Relaxed structures from a DFT study of interstitial P in MgZnSe2 (P-4m2)

They can include metastable forms and reference structures, such as a clean host or a free molecule. Learned potentials proposed many of the starting structures, and made any amorphous part.

A periodic cell (Mg12PSe24Zn12, charge -3), relaxed in r2SCAN+rVV10 with forces of up to 0.17 eV/Å left:
49
Lattice="-4.0806 -8.1612 -5.8158 4.0806 -8.1612 5.8158 -8.1612 4.0806 5.8158" pbc="T T T"
Zn -6.53 -6.134 -2.658
Se -2.023 -8.095 -1.596
Se -2.029 -4.132 -1.646
Se -1.969 -12.257 -1.476
Se -6.182 -8.247 -1.361
Se -6.316 -4.006 -1.405
Mg -4.089 -4.055 -0.151
Mg -4.034 -8.193 0.014
Mg -0.027 -4.061 -0.032
Mg -8.49 -3.792 0
Mg -3.996 -12.293 0.097
Mg -8.129 -8.156 0.254
Se -3.977 -6.045 1.408
Se -8.185 -5.918 1.441
Se -0.038 -10.261 1.458
Se 0.004 -6.135 1.513
Se -3.843 -2.1 1.513
Se 0.098 -1.994 1.505
Se -4.165 -10.225 1.588
Se -0.559 -14.274 1.819
Se -7.625 -2.017 1.758
Zn -10.127 -2.032 2.474
Zn -6.077 -5.803 2.691
Zn -2.071 -10.245 2.859
Zn -2.026 -6.157 2.929
Zn -10.122 -6.127 2.941
Zn 2.032 -6.147 2.947
Zn -1.866 -2.037 2.942
Zn -5.729 -2.051 3.101
Zn -6.174 -10.257 3.388
Se -6.233 -12.722 4.037
Se -6.163 -7.757 3.959
Se -2.102 -8.211 4.282
Se 2.087 -8.206 4.303
Se -1.948 -4.11 4.329
Se -5.951 -4.061 4.42
Se -6.012 -0.074 4.468
Mg -4.341 -8.482 5.711
Mg -7.947 -8.402 5.841
Mg 0.001 -8.258 5.76
Mg -8.134 -4.107 5.754
Mg -7.987 -12 5.868
P -6.185 -10.2 5.888
Mg -3.941 -4.146 5.959
Se -4.222 -6.346 7.18
Se -0.169 -6.269 7.289
Se -4.037 -2.1 7.492
Zn -2.242 -6.504 8.557
Zn -6.152 -6.128 8.671

A periodic cell (Mg12PSe24Zn12, charge -1), relaxed in r2SCAN+rVV10:
49
Lattice="-4.0806 -8.1612 -5.8158 4.0806 -8.1612 5.8158 -8.1612 4.0806 5.8158" pbc="T T T"
Mg -4.071 -8.14 -5.766
Zn -6.354 -6.165 -2.887
Zn -1.965 -10.188 -2.802
Zn -2.246 -6.108 -2.703
Se -6.277 -4.123 -1.569
Se -1.974 -12.253 -1.451
Se -2.065 -8.177 -1.376
Se -6.168 -8.146 -1.421
Se -2.174 -4.044 -1.367
Mg -4.044 -12.288 0.029
Mg -8.37 -3.975 -0.034
Mg 0.003 -8.172 0.095
Mg -8.198 -8.099 0.113
Mg -4.127 -8.13 0.088
Mg -0.08 -4.057 0.079
Mg -4.302 -3.969 0.064
P -9.346 -2.011 1.133
Se -7.017 -2.006 1.219
Se -4.144 -10.228 1.517
Se -8.192 -5.996 1.525
Se -4.106 -6.037 1.524
Se -0.256 -14.323 1.612
Se -0.031 -10.25 1.561
Se 0.012 -6.103 1.572
Se 0.112 -2.019 1.599
Se -3.826 -2.017 1.653
Zn -6.194 -10.218 2.892
Zn -2.108 -10.226 2.901
Zn -2.054 -6.088 2.887
Zn -6.156 -6.02 2.855
Zn 1.976 -10.227 2.984
Zn 2.027 -6.139 2.997
Zn -1.846 -2.016 3.032
Zn -5.769 -2.005 3.229
Se -6.267 -12.328 4.146
Se -6.197 -8.086 4.117
Se -2.119 -8.13 4.199
Se -2.015 -4.096 4.345
Se 1.987 -8.184 4.36
Se -6.101 -4.102 4.404
Se -6.161 0.06 4.423
Mg -4.222 -8.239 5.746
Mg -0.135 -8.254 5.822
Mg -8.029 -8.252 5.891
Mg -4.049 -4.145 5.894
Se -4.217 -6.23 7.329
Se -0.16 -6.198 7.307
Se -4.157 -2.053 7.339
Zn -2.189 -6.212 8.659

A periodic cell (Mg12PSe24Zn12, charge +1), relaxed in r2SCAN+rVV10 with forces of up to 0.11 eV/Å left:
49
Lattice="-4.0806 -8.1612 -5.8158 4.0806 -8.1612 5.8158 -8.1612 4.0806 5.8158" pbc="T T T"
Se -3.821 -6.363 -4.247
P -5.015 -6.499 -2.252
Se -5.92 -8.536 -1.625
Se -1.877 -8.264 -1.559
Se -1.991 -12.299 -1.525
Se -2 -4.113 -1.536
Mg -4.149 -4.23 -0.174
Mg -4.103 -12.084 -0.141
Mg -8.06 -8.158 -0.095
Mg -3.916 -8.122 -0.049
Mg -0.016 -12.311 0.073
Mg -8.299 -3.998 0.107
Se -4.02 -2.108 1.339
Se -8.055 -6.141 1.445
Se 0.165 -2.179 1.429
Se -4.093 -10.136 1.492
Se 0.054 -6.168 1.47
Se -4.061 -6.13 1.509
Se -8.024 -1.957 1.544
Se -0.044 -10.256 1.556
Zn -1.963 -2.274 2.566
Zn -2.096 -9.895 2.844
Zn -1.991 -6.049 2.821
Zn -5.948 -2.067 2.845
Zn -2.757 -13.507 2.909
Zn -6.129 -10.163 2.876
Zn 1.994 -10.229 2.917
Zn -10.061 -6.216 2.871
Zn -6.069 -6.155 2.915
Zn -9.914 -2.089 2.994
Se -6.055 -4.087 4.235
Se -2.053 -4.048 4.196
Se -5.99 0.005 4.181
Se -6.141 -12.215 4.253
Se -6.156 -8.185 4.329
Se 2.034 -8.159 4.251
Se -2.037 -7.972 4.29
Se -2.233 -11.739 4.417
Mg -8.039 -0.112 5.698
Mg -8.18 3.899 5.725
Mg -4.079 -8.123 5.79
Mg 0.017 -8.143 5.779
Mg -8.039 -4.162 5.815
Mg -4.05 -4.072 5.779
Se -0.253 -5.99 7.162
Se -4.18 -6.092 7.316
Se -4.045 -2.013 7.271
Zn -2.187 -6.089 8.695
Zn -6.076 -2.05 8.662

A periodic cell (Mg12PSe24Zn12, charge +3), relaxed in r2SCAN+rVV10 with forces of up to 0.12 eV/Å left:
49
Lattice="-4.0806 -8.1612 -5.8158 4.0806 -8.1612 5.8158 -8.1612 4.0806 5.8158" pbc="T T T"
P -4.039 -8.171 -5.503
Se -3.929 -6.296 -4.165
Zn -6.157 -6.189 -2.781
Se -2.074 -4.054 -1.562
Se -2.09 -12.288 -1.519
Se -6.094 -4.109 -1.515
Se -6.077 -8.194 -1.439
Se -2.009 -8.178 -1.404
Mg -0.072 -12.402 -0.017
Mg -4.065 -4.11 0.036
Mg -4.094 -12.218 0.051
Mg -4.052 -8.181 0.116
Mg 0.042 -8.166 0.081
Mg -8.102 -8.149 0.069
Mg -7.958 -4.104 0.193
Se -0.194 -10.331 1.417
Se -0.156 -5.981 1.376
Se -4.038 -2.037 1.527
Se -4.12 -10.237 1.638
Se -8.098 -6.166 1.623
Se -4.104 -6.12 1.575
Se -8.063 -2.02 1.603
Se 0.153 -1.89 1.624
Zn 1.762 -10.33 2.778
Zn 1.758 -5.986 2.782
Zn -2.069 -6.119 2.9
Zn -2.07 -10.184 2.993
Zn -6.071 -9.954 2.977
Zn -6.068 -6.091 2.994
Zn -6.023 -2.08 2.969
Zn -2.096 -1.989 2.959
Zn -10.01 -6.099 3.089
Zn -9.978 -2.101 3.08
Se 1.61 -8.159 3.944
Se -1.948 -4.054 4.236
Se -2.074 -8.126 4.315
Se -6.125 -8.087 4.444
Se -6.092 -4.075 4.368
Se -6.068 -0.061 4.397
Se -6.166 -12.231 4.635
Mg -3.976 -4.067 5.706
Mg -8.2 0.154 5.738
Mg -4.044 -8.182 5.871
Mg -0.071 -8.147 5.875
Se -4.05 -6.062 7.431
Se 0.034 -6.101 7.402
Se -4.083 -2.089 7.444
Zn -1.937 -6.335 8.767
Mg -4.212 -4.082 9.02

A periodic cell (Mg12PSe24Zn12, charge +5), relaxed in r2SCAN+rVV10 with forces of up to 0.15 eV/Å left:
49
Lattice="-4.0806 -8.1612 -5.8158 4.0806 -8.1612 5.8158 -8.1612 4.0806 5.8158" pbc="T T T"
P -4.068 -8.191 -5.501
Se -4.104 -6.342 -4.213
Zn -6.269 -6.203 -2.748
Se -2.12 -4.213 -1.467
Se -6.199 -4.122 -1.513
Se -2.08 -12.134 -1.41
Se -6.115 -8.202 -1.442
Se -2.013 -8.162 -1.386
Mg -0.026 -12.297 0.046
Mg -8.178 -8.061 -0.048
Mg -4.183 -4.134 0.042
Mg -0.087 -4.059 0.019
Mg -4.165 -12.188 0.06
Mg -4.07 -8.167 0.089
Mg 0.052 -8.186 0.099
Mg -8.032 -4.096 0.225
Se -4.137 -2.066 1.529
Se -8.146 -1.97 1.541
Se -0.02 -10.263 1.593
Se -4.06 -10.211 1.632
Se -8.136 -6.179 1.602
Se -4.083 -6.135 1.58
Se 0.017 -6.091 1.561
Se -0.011 -1.864 1.6
Zn -6.049 -9.644 2.739
Zn -6.078 -6.071 2.942
Zn -2.049 -6.106 2.893
Zn -6.134 -2.097 2.924
Zn -2.022 -10.21 3.022
Zn -10.001 -2.158 3.041
Zn -2.232 -1.983 2.973
Zn -10.002 -6.025 3.081
Se -1.958 -4.044 4.204
Se -1.903 -8.126 4.274
Se -6.18 -4.077 4.301
Se -6.13 -8.037 4.427
Se -6.183 -0.119 4.393
Se 2.326 -8.197 4.708
Se -6.365 -12.253 4.772
Mg -4.05 -4.044 5.544
Mg -3.968 -8.241 5.692
Mg -0.063 -8.145 5.973
Se -4.078 -6.095 7.309
Se -0.042 -6.067 7.413
Se -4.067 -2.034 7.35
Zn -6.16 -6.582 8.564
Zn -2.023 -6.621 8.578
Zn -6.172 -1.569 8.583
Mg -4.003 -4.07 8.76

A periodic cell (Mg12PSe24Zn12, charge -2, atomic moments summing to 0.6 μB), relaxed in r2SCAN+rVV10:
49
Lattice="-4.0806 -8.1612 -5.8158 4.0806 -8.1612 5.8158 -8.1612 4.0806 5.8158" pbc="T T T"
Zn -6.517 -6.094 -2.666
Se -1.897 -12.197 -1.675
Se -1.922 -8.14 -1.499
Se -2.035 -4.076 -1.473
Se -6.089 -8.186 -1.429
Se -6.335 -4.026 -1.38
Mg -3.977 -8.172 0.002
Mg -4.144 -4.059 -0.037
Mg -3.771 -12.449 0.052
Mg -8.119 -8.102 0.103
Mg -0.018 -4.045 0.086
Mg -8.586 -3.756 0.088
Se -1.121 -14.151 1.199
Se -4.041 -10.291 1.43
Se -8.135 -5.939 1.414
Se -0.051 -10.304 1.492
Se 0.012 -6.156 1.536
Se -3.962 -6.089 1.47
Se 0.109 -1.909 1.487
Se -3.815 -2.076 1.563
Se -7.563 -2.038 1.739
Zn -6.068 -6.001 2.727
Zn -6.131 -10.279 2.787
Zn -2.075 -10.251 2.914
Zn 1.962 -10.246 2.883
Zn -10.101 -6.054 2.858
Zn -9.782 -2.001 2.939
Zn -1.999 -6.197 2.985
Zn -1.823 -2.06 2.963
Zn -5.674 -2.047 3.145
Se -6.103 -8.086 3.922
Se -6.25 -12.398 4.031
Se 2.033 -8.222 4.235
Se -2.137 -8.24 4.346
Se -1.832 -4.133 4.342
Se -5.961 -4.158 4.359
Se -6.088 -0.006 4.442
Mg -7.951 -8.291 5.74
Mg -8.085 -12.004 5.815
Mg -4.414 -8.509 5.844
Mg 0.002 -8.224 5.802
Mg -3.907 -4.235 5.834
Mg -8.057 -4.142 5.845
P -6.436 -10.172 6.621
Se -4.269 -6.329 7.222
Se -4.102 -2.114 7.237
Se -0.301 -6.266 7.377
Zn -2.327 -6.327 8.65
Zn -6.087 -2.077 8.713

A periodic cell (Mg12PSe24Zn12, atomic moments summing to 0.5 μB), relaxed in r2SCAN+rVV10 with forces of up to 0.10 eV/Å left:
49
Lattice="-4.0806 -8.1612 -5.8158 4.0806 -8.1612 5.8158 -8.1612 4.0806 5.8158" pbc="T T T"
Zn -6.14 -5.855 -3.179
Zn -2.052 -10.132 -2.922
Se -2.023 -12.19 -1.59
Se -2.094 -8.09 -1.559
Se -1.989 -4.045 -1.611
Se -6.088 -9.207 -1.311
P -6.082 -6.979 -1.213
Mg -4.066 -12.107 -0.092
Mg -4.062 -4.12 -0.133
Mg -8.092 -4.037 -0.051
Mg -8.135 -8.105 0.08
Mg -4.07 -8.084 0.07
Se 0.044 -14.221 1.4
Se 0.055 -10.138 1.431
Se 0.071 -6.093 1.423
Se -4.095 -2.055 1.357
Se 0.077 -2.055 1.375
Se -4 -10.153 1.542
Se -3.977 -6.037 1.549
Se -8.131 -1.995 1.479
Se -8.162 -6.026 1.558
Zn -2.028 -2.395 2.516
Zn -1.948 -10.052 2.839
Zn -1.921 -6.193 2.837
Zn -10.187 -1.999 2.831
Zn -6.071 -2.016 2.83
Zn -6.059 -10.165 2.885
Zn -6.058 -6.06 2.858
Se -2.009 -12.031 4.196
Se -6.064 -8.103 4.231
Se 2.078 -8.138 4.229
Se -2 -4.217 4.202
Se -6.069 -4.02 4.238
Se -5.972 0.032 4.197
Se -6.059 -12.211 4.252
Se -1.981 -8.119 4.278
Mg -8.123 -12.206 5.734
Mg -8.123 -8.093 5.719
Mg -8.143 -4.038 5.705
Mg -8.057 -0.006 5.661
Mg -4.041 -8.112 5.775
Mg 0.069 -8.114 5.757
Mg -4.023 -4.022 5.76
Se -0.018 -6.022 7.189
Se -4.033 -6.069 7.292
Se -4.058 -2.026 7.37
Zn -6.083 -6.08 8.642
Zn -1.987 -6.065 8.665
Zn -6.105 -2.014 8.688

A periodic cell (Mg12PSe24Zn12, charge +2, atomic moments summing to 0.5 μB), relaxed in r2SCAN+rVV10:
49
Lattice="-4.0806 -8.1612 -5.8158 4.0806 -8.1612 5.8158 -8.1612 4.0806 5.8158" pbc="T T T"
P -3.796 -8.129 -5.275
Se -4.087 -6.215 -4.053
Zn -1.953 -10.178 -2.748
Zn -6.259 -6.144 -2.725
Se -2.07 -12.289 -1.532
Se -6.096 -4.075 -1.469
Se -2.079 -4.029 -1.493
Se -6.185 -8.163 -1.383
Se -2.017 -8.138 -1.446
Mg -0.037 -12.412 -0.031
Mg -4.08 -12.239 0.019
Mg -4.071 -8.081 0.029
Mg -0.029 -3.904 -0.023
Mg -8.207 -8.178 0.135
Mg -0.001 -8.168 0.088
Mg -8.105 -4.073 0.123
Mg -4.087 -4.098 0.077
Se -0.106 -10.338 1.432
Se -3.977 -10.157 1.444
Se -0.12 -5.994 1.427
Se -8.181 -6.124 1.606
Se -4.129 -6.111 1.605
Se -4.127 -2.059 1.596
Se -8.157 -1.999 1.578
Se -0.036 -1.901 1.734
Zn 1.852 -10.309 2.807
Zn 1.821 -6.056 2.833
Zn -2.046 -10.217 2.948
Zn -5.902 -10.077 2.853
Zn -2.07 -6.118 2.92
Zn -6.146 -6.12 2.989
Zn -6.151 -2.06 2.993
Zn -10.072 -2.03 3.063
Zn -2.206 -1.994 3.058
Se -5.709 -12.262 4.022
Se 1.751 -8.193 4.066
Se -2.064 -8.158 4.294
Se -2.015 -4.08 4.301
Se -6.117 -8.183 4.351
Se -6.147 -4.088 4.365
Se -6.108 0.004 4.357
Mg -0.053 -8.256 5.838
Mg -4.064 -8.147 5.846
Mg -4.06 -4.089 5.773
Se 0.131 -6.189 7.249
Se -4.048 -6.073 7.446
Se -4.074 -2.128 7.473
Zn -1.81 -6.272 8.659
Mg -4.032 -4.102 9.284

A periodic cell (Mg12PSe24Zn12, charge +4, atomic moments summing to 0.7 μB), relaxed in r2SCAN+rVV10 with forces of up to 0.23 eV/Å left:
49
Lattice="-4.0806 -8.1612 -5.8158 4.0806 -8.1612 5.8158 -8.1612 4.0806 5.8158" pbc="T T T"
P -4.044 -8.174 -5.461
Se -4.014 -6.303 -4.159
Zn -6.221 -6.191 -2.751
Se -2.075 -12.222 -1.463
Se -6.157 -4.107 -1.512
Se -2.086 -4.121 -1.516
Se -6.096 -8.195 -1.435
Se -2.01 -8.172 -1.404
Mg -0.045 -12.336 0.037
Mg -4.127 -12.202 0.045
Mg -8.146 -8.106 0.006
Mg -4.12 -4.123 0.032
Mg -0.053 -4.011 -0.014
Mg -4.057 -8.174 0.099
Mg 0.043 -8.174 0.084
Mg -8.011 -4.104 0.205
Se -0.092 -10.278 1.525
Se -0.047 -6.055 1.493
Se -4.067 -2.05 1.518
Se -4.098 -10.226 1.63
Se -8.111 -6.174 1.608
Se -4.095 -6.128 1.573
Se -8.096 -2.001 1.569
Se 0.077 -1.89 1.629
Zn -6.085 -9.736 2.804
Zn 1.881 -10.368 2.867
Zn -2.058 -6.112 2.889
Zn 1.872 -5.961 2.904
Zn -6.063 -2.094 2.929
Zn -2.052 -10.191 2.999
Zn -6.074 -6.069 2.968
Zn -2.149 -1.982 2.969
Zn -9.997 -6.072 3.084
Zn -9.979 -2.12 3.062
Se 1.915 -8.174 4.206
Se -1.952 -4.052 4.216
Se -2.001 -8.124 4.288
Se -6.134 -4.068 4.33
Se -6.136 -8.049 4.433
Se -6.127 -0.103 4.386
Se -6.317 -12.238 4.755
Mg -4.009 -4.058 5.619
Mg -4.016 -8.219 5.777
Mg -0.075 -8.151 5.905
Se -4.075 -6.09 7.354
Se 0.009 -6.089 7.392
Se -4.096 -2.056 7.385
Zn -1.985 -6.538 8.613
Mg -4.045 -4.081 8.841

A periodic cell (Mg12PSe24Zn12, charge +3), relaxed in r2SCAN+rVV10:
49
Lattice="-4.0806 -8.1612 -5.8158 4.0806 -8.1612 5.8158 -8.1612 4.0806 5.8158" pbc="T T T"
Zn -6.211 -6.183 -2.774
Se -2.099 -12.166 -1.529
Se -6.125 -8.219 -1.515
Se -2.081 -8.182 -1.509
Se -6.168 -4.112 -1.486
Se -1.986 -4.065 -1.398
Mg -0.04 -12.176 -0.041
Mg -4.131 -12.122 -0.019
Mg -8.137 -8.092 0.024
Mg -4.103 -8.123 0.043
Mg -8.156 -4.025 0.138
Mg -4.149 -4.046 0.081
Mg -0.044 -4.314 0.395
Se -0.021 -2.01 1.432
Se 0.029 -14.333 1.585
Se -4.067 -10.161 1.583
Se -0.084 -10.222 1.57
Se -8.149 -6.09 1.563
Se -4.061 -6.1 1.564
Se -4.11 -1.995 1.58
Se -8.123 -1.945 1.573
Se -0.01 -6.37 1.708
Zn -6.108 -10.012 2.844
Zn -10.23 -6.083 2.833
Zn -6.094 -6.062 2.918
Zn -2.032 -2.066 2.863
Zn -2.1 -10.207 3.026
Zn -2.095 -6.158 3.013
Zn -10.03 -2.085 3.019
Zn -6.123 -2.043 2.974
Se -6.087 -8.078 4.346
Se -6.118 -4.054 4.334
Se -2.052 -4.073 4.283
Se -1.957 -8.178 4.391
Se -6.242 0.058 4.427
Se -6.306 -12.076 4.477
Se 2.307 -8.037 4.497
Mg -8.105 2.269 4.644
P -8.123 -10.793 5.17
Mg -4.037 -8.115 5.819
Mg -8.176 -4.139 5.783
Mg -4.065 -3.98 5.805
Mg 0.075 -8.131 5.914
Se 0.05 -6.026 7.332
Se -4.078 -6.045 7.431
Se -4.086 -1.98 7.357
Zn -1.932 -6.545 8.441
Zn -6.219 -6.52 8.471
Zn -6.104 -1.915 8.707

A periodic cell (Mg12PSe24Zn12, charge +2, atomic moments summing to 0.6 μB), relaxed in r2SCAN+rVV10:
49
Lattice="-4.0806 -8.1612 -5.8158 4.0806 -8.1612 5.8158 -8.1612 4.0806 5.8158" pbc="T T T"
Zn -6.183 -6.161 -2.926
Se -1.947 -8.601 -1.557
Se -6.153 -8.18 -1.559
Se -6.201 -4.085 -1.587
Se -1.991 -12.396 -1.482
Se -2.135 -3.305 -1.108
P -2.022 -5.516 -0.907
Mg -4.068 -8.363 -0.189
Mg -8.223 -4.082 -0.052
Mg -0.015 -0.057 0.001
Mg -4.394 -3.775 0.079
Mg 0.112 -4.069 0.181
Se -3.431 -6.04 0.856
Se -8.211 -6.205 1.38
Se -0.017 -10.254 1.501
Se -4.085 -10.215 1.497
Se 0.225 -6.205 1.548
Se -8.262 -2.075 1.531
Se -0.035 -14.354 1.564
Se -0.015 -2.027 1.608
Se -4.226 -1.891 1.662
Zn -6.122 -10.264 2.832
Zn -10.189 -6.45 2.814
Zn -10.275 -2.616 2.768
Zn -2.063 -10.203 2.87
Zn -1.779 -6.15 2.898
Zn -2.1 -2.056 2.898
Zn -6.277 -2.01 2.954
Zn -6.662 -6.172 3.16
Se -6.129 -8.218 4.233
Se -2.091 -8.163 4.227
Se -6.101 -4.125 4.224
Se -2.032 -4.127 4.204
Se -6.176 -12.242 4.27
Se 2.011 -8.173 4.328
Se -6.212 0.014 4.301
Mg -4.041 -4.172 5.747
Mg -4.111 -0.123 5.733
Mg -4.117 -8.189 5.791
Mg -0.078 -8.118 5.806
Mg -8.109 -4.129 5.806
Mg -0.012 -4.1 5.784
Mg -8.11 -8.249 5.851
Se -4.061 -6.164 7.305
Se -0.045 -6.103 7.339
Se -4.033 -2.131 7.264
Zn -6.116 -5.867 8.483
Zn -2.05 -6.113 8.737
Zn -5.935 -2.12 8.762

A periodic cell (Mg12PSe24Zn12, charge +2, atomic moments summing to 0.6 μB), relaxed in r2SCAN+rVV10:
49
Lattice="-4.0806 -8.1612 -5.8158 4.0806 -8.1612 5.8158 -8.1612 4.0806 5.8158" pbc="T T T"
Se -3.886 -6.347 -4.299
P -4.871 -6.459 -2.247
Se -5.953 -8.375 -1.7
Se -1.935 -8.25 -1.563
Se -2.006 -4.102 -1.554
Se -2.005 -12.306 -1.547
Mg -4.064 -4.168 -0.07
Mg -0.016 -12.251 0.008
Mg -3.919 -8.191 0.028
Mg -8.107 -8.135 -0.041
Mg -8.307 -4.027 0.125
Se 0.15 -2.165 1.433
Se -4.039 -2.066 1.394
Se -0.034 -10.252 1.542
Se -4.092 -10.218 1.507
Se 0.038 -6.164 1.466
Se -8.064 -6.134 1.484
Se -4.076 -6.148 1.502
Se -8.041 -1.968 1.53
Zn -1.958 -2.268 2.577
Zn -2.069 -9.922 2.836
Zn -1.997 -6.057 2.817
Zn -2.771 -13.426 2.91
Zn -6.139 -10.175 2.884
Zn 2.017 -10.223 2.882
Zn -10.082 -6.215 2.874
Zn -6.073 -6.151 2.932
Zn -5.989 -2.07 2.881
Zn -9.917 -2.077 2.997
Se 2.043 -8.161 4.212
Se -6.079 -4.091 4.246
Se -2.067 -4.041 4.195
Se -6.002 0.003 4.198
Se -6.116 -12.229 4.25
Se -6.14 -8.194 4.314
Se -2.04 -8.001 4.28
Se -2.17 -11.789 4.461
Mg 0.036 -8.177 5.73
Mg -0.027 -3.986 5.658
Mg -8.055 -0.106 5.708
Mg -8.182 3.863 5.678
Mg -4.079 -8.123 5.787
Mg -8.074 -4.148 5.808
Mg -4.066 -4.071 5.775
Se -0.191 -6.052 7.185
Se -4.145 -6.096 7.305
Se -4.035 -2.017 7.265
Zn -6.081 -2.048 8.632
Zn -2.173 -6.106 8.701

A periodic cell (Mg12PSe24Zn12, charge +1), relaxed in r2SCAN+rVV10 with forces of up to 0.11 eV/Å left:
49
Lattice="-4.0806 -8.1612 -5.8158 4.0806 -8.1612 5.8158 -8.1612 4.0806 5.8158" pbc="T T T"
Zn -2.077 -6.044 -2.957
Zn -2.14 -9.877 -2.878
Zn -6.143 -6.106 -2.885
Se -2.318 -11.974 -1.533
Se -6.256 -8.099 -1.463
Se -6.104 -4.063 -1.529
Se -2.073 -4.075 -1.537
Se -2.102 -7.956 -1.435
Mg -0.092 -12.229 -0.073
Mg -4.194 -8.115 0.012
Mg -0.025 -8.069 0.033
Mg -8.116 -4.144 0.018
Mg -4.09 -4.051 0.012
Mg -12.172 -4.038 0.026
Mg -0.028 -3.867 -0.036
Se -0.06 -14.222 1.493
Se -3.925 -10.153 1.515
Se 0.024 -10.173 1.452
Se -4.235 -6.086 1.543
Se -0.331 -5.913 1.508
Se -8.205 -2.084 1.505
Se -4.143 -1.989 1.494
Se -8.265 -6.132 1.607
Se -0.089 -1.903 1.594
Zn -1.935 -10.206 2.915
Zn -6.171 -2.024 2.871
Zn -2.161 -1.914 2.917
Zn -5.841 -10.234 2.996
Zn -6.232 -6.099 2.959
Zn -2.314 -6.122 3.009
Se -2.104 -4.039 4.199
Se -6.067 -12.284 4.306
Se 2.1 -8.401 4.339
Se -6.172 -8.179 4.289
Se -2.052 -8.162 4.282
Se -6.186 -4.033 4.311
Se -6.161 -0.012 4.276
Mg -4.09 -4.223 5.704
Mg -4.106 -8.227 5.799
Mg -0.013 -8.11 5.786
Mg -0.255 -4.038 5.908
Mg -4.232 -0.06 5.946
Se -3.571 -2.238 7.171
Se -4.045 -6.184 7.303
Se 0.003 -6.102 7.322
P -6.508 -0.852 8.061
Zn -6.097 -6.261 8.616
Zn -2.017 -6.149 8.713
Zn -5.384 -2.703 8.653

A periodic cell (Mg12PSe24Zn12, atomic moments summing to 0.5 μB), relaxed in r2SCAN+rVV10:
49
Lattice="-4.0806 -8.1612 -5.8158 4.0806 -8.1612 5.8158 -8.1612 4.0806 5.8158" pbc="T T T"
Mg -4.064 -8.18 -5.707
Zn -6.08 -6.065 -2.894
Se -1.996 -12.376 -1.619
Se -1.977 -8.22 -1.551
Se -6.132 -8.141 -1.599
Se -6.054 -4.105 -1.406
Se -1.979 -4.14 -1.438
Mg -4.069 -8.204 -0.109
Mg -8.098 -8.23 0.032
Mg -0.095 -12.201 0.1
Mg -4.015 -4.155 0.099
Mg -8.118 -4.099 0.074
P -2.852 -10.347 1.222
Se -5.087 -10.24 1.226
Se -4.104 -6.266 1.532
Se -8.131 -6.179 1.537
Se -0.067 -6.22 1.511
Se 0.048 -14.27 1.58
Se -8.112 -2.064 1.589
Se -4.067 -2.075 1.559
Se 0.021 -2.098 1.56
Se 0.263 -10.218 1.652
Zn 1.917 -6.267 2.91
Zn -10.174 -6.204 2.909
Zn -6.121 -6.169 2.937
Zn -2.078 -6.21 2.885
Zn -2.027 -2.072 2.918
Zn -10.147 -2.054 2.953
Zn -6.073 -2.069 2.972
Zn -6.486 -10.201 3.208
Zn -1.768 -10.144 3.206
Se -2.051 -4.167 4.203
Se -6.075 -4.133 4.31
Se -6.06 -0.019 4.328
Se -6.108 -12.28 4.401
Se 2.067 -8.207 4.4
Se -6.169 -8.143 4.421
Se -2.011 -8.108 4.449
Mg 0.03 -4.118 5.674
Mg -8.113 -4.193 5.843
Mg -4.02 -4.146 5.825
Mg -4.094 -8.188 5.906
Mg 0.044 -8.145 5.939
Mg -8.09 -0.063 5.866
Se -3.966 -6.14 7.408
Se 0.055 -6.035 7.366
Se -4.247 -2.125 7.359
Zn -1.947 -6.13 8.773
Zn -5.923 -6.165 8.856

A periodic cell (Mg12PSe24Zn12, charge -1), relaxed in r2SCAN+rVV10:
49
Lattice="-4.0806 -8.1612 -5.8158 4.0806 -8.1612 5.8158 -8.1612 4.0806 5.8158" pbc="T T T"
Zn -6.3 -6.217 -2.997
Zn -2.384 -6.095 -2.636
Se -6.143 -4.16 -1.734
Se -1.912 -12.244 -1.52
Se -6.108 -8.145 -1.479
Se -2.018 -8.181 -1.427
Se -2.157 -4.02 -1.4
Mg -3.981 -12.28 -0.035
Mg -4.081 -8.115 0.048
Mg -12.148 -4.085 -0.031
Mg -8.062 -4.005 -0.049
Mg -0.015 -4.039 -0.007
Mg -8.131 -8.126 0.073
Mg -4.334 -3.918 0.054
P -6.905 -2.041 1.086
Se -9.238 -2.042 1.2
Se -0.198 -14.336 1.515
Se -4.072 -10.222 1.452
Se 0.056 -10.238 1.467
Se 0.108 -6.078 1.487
Se -8.082 -6.035 1.52
Se -4.049 -6.018 1.474
Se 0.159 -2.019 1.542
Se -3.787 -1.98 1.597
Zn -2.019 -10.229 2.801
Zn -1.965 -6.041 2.79
Zn -6.068 -10.224 2.899
Zn 2.042 -10.225 2.912
Zn -10.074 -6.102 2.931
Zn -6.052 -6.067 2.891
Zn -1.81 -2.016 2.971
Zn -5.874 -1.998 3.076
Se -1.968 -8.108 4.05
Se -6.071 -12.306 4.2
Se -6.008 -8.127 4.187
Se 2.078 -8.18 4.29
Se -1.951 -4.086 4.287
Se -6.01 -4.088 4.363
Se -6.083 0.058 4.378
Mg -0.06 -8.253 5.747
Mg -3.908 -8.248 5.745
Mg -7.985 -8.235 5.807
Mg -8.076 -4.069 5.832
Mg -3.974 -4.14 5.861
Se -0.112 -6.193 7.23
Se -4.106 -6.224 7.317
Se -4.029 -2.06 7.336
Zn -2.084 -6.17 8.675
Zn -6.047 -2.053 8.744
